First-principles data

Compound & Symmetry & Theory & Result \\
\hline
diyttrium trisulfide & #206 & r2SCAN + spin-orbit coupling & split-off energy Δ$_{so}$ 0.070 eV; spin-orbit-induced spin splitting in the valence band 0.00 meV; valence-band linear Rashba/Dresselhaus spin-splitting coefficient 0.00 eV Å; spin splitting of the conduction band 0.00 meV; conduction-band spin-splitting coefficient α 0.00 eV Å \\
Cs$_{2}$ClF & #166 & r2SCAN + spin-orbit coupling & split-off energy Δ$_{so}$ 0.14 eV; spin-orbit-induced spin splitting in the valence band 0.00 meV; valence-band linear Rashba/Dresselhaus spin-splitting coefficient 0.00 eV Å; spin splitting of the conduction band 0.00 meV; conduction-band spin-splitting coefficient α 0.00 eV Å \\
Mg$_{3}$ZnO$_{4}$ & #215 & r2SCAN + spin-orbit coupling & split-off energy Δ$_{so}$ 0.001 eV; spin-orbit-induced spin splitting in the valence band 0.00 meV; spin splitting of the conduction band 0.00 meV \\
Al4C2SeS & I-4 & r2SCAN + spin-orbit coupling & split-off energy Δ$_{so}$ 0.11 eV; spin-orbit-induced spin splitting in the valence band 0.00 meV; spin splitting of the conduction band 0.00 meV \\
Na$_{2}$LiF$_{3}$ & #71 & r2SCAN + spin-orbit coupling & split-off energy Δ$_{so}$ 0.059 eV; spin-orbit-induced spin splitting in the valence band 0.00 meV; valence-band linear Rashba/Dresselhaus spin-splitting coefficient 0.00 eV Å; spin splitting of the conduction band 0.00 meV; conduction-band spin-splitting coefficient α 0.00 eV Å \\
Li$_{6}$O(AsO$_{4}$)Br & #216 & r2SCAN + spin-orbit coupling & split-off energy Δ$_{so}$ 0.13 eV; spin-orbit-induced spin splitting in the valence band 0.00 meV; spin splitting of the conduction band 0.00 meV \\
NaLi2RhF6 & R3 & r2SCAN + spin-orbit coupling & split-off energy Δ$_{so}$ 0.24 eV; spin-orbit-induced spin splitting in the valence band 16 meV; spin splitting of the conduction band 3 meV \\
La$_{6}$Al$_{2}$SiSe$_{14}$ & #143 & r2SCAN + spin-orbit coupling & split-off energy Δ$_{so}$ 0.43 eV; spin-orbit-induced spin splitting in the valence band 0.00 meV; valence-band linear Rashba/Dresselhaus spin-splitting coefficient 0.05 eV Å; spin splitting of the conduction band 2 meV \\
CsLaSeS & #160 & r2SCAN + spin-orbit coupling & split-off energy Δ$_{so}$ 0.28 eV; spin-orbit-induced spin splitting in the valence band 0.00 meV; spin splitting of the conduction band 0.00 meV \\
Cu2MgGeSe4 & I-42m & r2SCAN + spin-orbit coupling & split-off energy Δ$_{so}$ 0.13 eV; spin-orbit-induced spin splitting in the valence band 0.00 meV; spin splitting of the conduction band 1 meV; conduction-band spin-splitting coefficient α 0.15 eV Å \\
Cu$_{2}$ZnSnSe$_{3}$S & #1 & r2SCAN + spin-orbit coupling & split-off energy Δ$_{so}$ 0.092 eV; spin-orbit-induced spin splitting in the valence band 11 meV; valence-band linear Rashba/Dresselhaus spin-splitting coefficient 0.93 eV Å; spin splitting of the conduction band 9 meV; conduction-band spin-splitting coefficient α 0.93 eV Å \\
Cs$_{2}$Zn$_{3}$Se$_{4}$ & #72 & r2SCAN + spin-orbit coupling & split-off energy Δ$_{so}$ 0.38 eV; spin-orbit-induced spin splitting in the valence band 0.00 meV; valence-band linear Rashba/Dresselhaus spin-splitting coefficient 0.00 eV Å; spin splitting of the conduction band 0.00 meV; conduction-band spin-splitting coefficient α 0.00 eV Å \\
CdGaAlSe$_{4}$ & #82 & r2SCAN + spin-orbit coupling & split-off energy Δ$_{so}$ 0.38 eV; spin-orbit-induced spin splitting in the valence band 0.00 meV; spin splitting of the conduction band 0.00 meV; conduction-band spin-splitting coefficient α 0.06 eV Å \\
(C$_{3}$H$_{6}$O)(Br$_{2}$) & #15 & r2SCAN + spin-orbit coupling & split-off energy Δ$_{so}$ 0.18 eV; spin-orbit-induced spin splitting in the valence band 0.00 meV; valence-band linear Rashba/Dresselhaus spin-splitting coefficient 0.00 eV Å; spin splitting of the conduction band 0.00 meV; conduction-band spin-splitting coefficient α 0.00 eV Å \\
Cd$_{3}$Ga$_{2}$Te$_{6}$ & #5 & r2SCAN + spin-orbit coupling & split-off energy Δ$_{so}$ 0.77 eV; spin-orbit-induced spin splitting in the valence band 22 meV; valence-band linear Rashba/Dresselhaus spin-splitting coefficient 0.29 eV Å; spin splitting of the conduction band 0.00 meV; conduction-band spin-splitting coefficient α 0.15 eV Å \\
Ca$_{7}$SeCl$_{12}$ & #148 & r2SCAN + spin-orbit coupling & split-off energy Δ$_{so}$ 0.26 eV; spin-orbit-induced spin splitting in the valence band 0.00 meV; valence-band linear Rashba/Dresselhaus spin-splitting coefficient 0.00 eV Å; spin splitting of the conduction band 0.00 meV; conduction-band spin-splitting coefficient α 0.00 eV Å \\
La$_{2}$HfN$_{2}$Te$_{2}$ & #139 & r2SCAN + spin-orbit coupling & split-off energy Δ$_{so}$ 0.63 eV; spin-orbit-induced spin splitting in the valence band 0.00 meV; valence-band linear Rashba/Dresselhaus spin-splitting coefficient 0.00 eV Å; spin splitting of the conduction band 0.00 meV; conduction-band spin-splitting coefficient α 0.00 eV Å \\
Ba2GaSbO6 & Fm-3m & r2SCAN + spin-orbit coupling & split-off energy Δ$_{so}$ 0.018 eV; spin-orbit-induced spin splitting in the valence band 0.00 meV; valence-band linear Rashba/Dresselhaus spin-splitting coefficient 0.00 eV Å; spin splitting of the conduction band 0.00 meV; conduction-band spin-splitting coefficient α 0.00 eV Å \\
Li$_{3}$Sc$_{3}$GeS$_{8}$ & #166 & r2SCAN + spin-orbit coupling & split-off energy Δ$_{so}$ 0.099 eV; spin-orbit-induced spin splitting in the valence band 0.00 meV; valence-band linear Rashba/Dresselhaus spin-splitting coefficient 0.00 eV Å; spin splitting of the conduction band 0.00 meV; conduction-band spin-splitting coefficient α 0.00 eV Å \\
RaMg2As2 & P-3m1 & r2SCAN + spin-orbit coupling & split-off energy Δ$_{so}$ 0.34 eV; spin-orbit-induced spin splitting in the valence band 0.00 meV; valence-band linear Rashba/Dresselhaus spin-splitting coefficient 0.00 eV Å; spin splitting of the conduction band 0.00 meV; conduction-band spin-splitting coefficient α 0.00 eV Å \\
cesium hexabromoselenate(IV) & #225 & r2SCAN + spin-orbit coupling & split-off energy Δ$_{so}$ 0.26 eV; spin-orbit-induced spin splitting in the valence band 0.00 meV; valence-band linear Rashba/Dresselhaus spin-splitting coefficient 0.00 eV Å; spin splitting of the conduction band 0.00 meV; conduction-band spin-splitting coefficient α 0.00 eV Å \\
Mg$_{3}$SbN & #221 & r2SCAN + spin-orbit coupling & split-off energy Δ$_{so}$ 0.45 eV; spin-orbit-induced spin splitting in the valence band 0.00 meV; valence-band linear Rashba/Dresselhaus spin-splitting coefficient 0.00 eV Å; spin splitting of the conduction band 0.00 meV; conduction-band spin-splitting coefficient α 0.00 eV Å \\
γ-copper monobromide & - & r2SCAN + spin-orbit coupling & split-off energy Δ$_{so}$ 0.058 eV; spin-orbit-induced spin splitting in the valence band 13 meV; spin splitting of the conduction band 0.00 meV \\
defect stannite ZnGa2Se4 & I-42m & r2SCAN + spin-orbit coupling & split-off energy Δ$_{so}$ 0.38 eV; spin-orbit-induced spin splitting in the valence band 0.00 meV; spin splitting of the conduction band 0.00 meV; conduction-band spin-splitting coefficient α 0.09 eV Å \\
half-Heusler YNiBi & #216 & r2SCAN + spin-orbit coupling & split-off energy Δ$_{so}$ 0.47 eV; spin-orbit-induced spin splitting in the valence band 0.00 meV; spin splitting of the conduction band 27 meV; conduction-band spin-splitting coefficient α 0.47 eV Å \\
In2Te2S & Imm2 & r2SCAN + spin-orbit coupling & split-off energy Δ$_{so}$ 0.50 eV; spin-orbit-induced spin splitting in the valence band 2 meV; valence-band linear Rashba/Dresselhaus spin-splitting coefficient 0.13 eV Å; spin splitting of the conduction band 25 meV; conduction-band spin-splitting coefficient α 0.85 eV Å \\
CdBeTe$_{2}$ & #122 & r2SCAN + spin-orbit coupling & split-off energy Δ$_{so}$ 0.88 eV; spin-orbit-induced spin splitting in the valence band 2 meV; valence-band linear Rashba/Dresselhaus spin-splitting coefficient 0.16 eV Å; spin splitting of the conduction band 1 meV \\
Lu$_{2}$MgSe$_{4}$ & #227 & r2SCAN + spin-orbit coupling & split-off energy Δ$_{so}$ 0.42 eV; spin-orbit-induced spin splitting in the valence band 0.00 meV; valence-band linear Rashba/Dresselhaus spin-splitting coefficient 0.00 eV Å; spin splitting of the conduction band 0.00 meV; conduction-band spin-splitting coefficient α 0.00 eV Å \\
hexagonal barium dibromide & - & r2SCAN + spin-orbit coupling & split-off energy Δ$_{so}$ 0.54 eV; spin-orbit-induced spin splitting in the valence band 0.00 meV; spin splitting of the conduction band 0.00 meV \\
TiRuF6 & R-3 & r2SCAN + spin-orbit coupling & split-off energy Δ$_{so}$ 0.21 eV; spin-orbit-induced spin splitting in the valence band 0.00 meV; valence-band linear Rashba/Dresselhaus spin-splitting coefficient 0.00 eV Å; spin splitting of the conduction band 0.00 meV; conduction-band spin-splitting coefficient α 0.00 eV Å \\
Hg$_{2}$SiTe$_{4}$ & #82 & r2SCAN + spin-orbit coupling & split-off energy Δ$_{so}$ 0.75 eV; spin-orbit-induced spin splitting in the valence band 0.00 meV; valence-band linear Rashba/Dresselhaus spin-splitting coefficient 0.11 eV Å; spin splitting of the conduction band 0.00 meV; conduction-band spin-splitting coefficient α 0.31 eV Å \\
CdIn$_{2}$Se$_{3}$S & #1 & r2SCAN + spin-orbit coupling & split-off energy Δ$_{so}$ 0.30 eV; spin-orbit-induced spin splitting in the valence band 0.00 meV; valence-band linear Rashba/Dresselhaus spin-splitting coefficient 0.11 eV Å; spin splitting of the conduction band 0.00 meV; conduction-band spin-splitting coefficient α 0.15 eV Å \\